At the PBE level, WMoSe4 (space group Pmma) (remark: doubtful: it includes the strain energy of another functional's geometry) shows an E_form of -0.58 eV/atom.
According to PBEsol, NiAl2 (space group C2/m) has an E_form of -0.38 eV/atom.